compound	symmetry	method	surface energy σ [J/m^2]
beta-ZrSi(111) slab	Cmcm, No. 63	PBE	1.54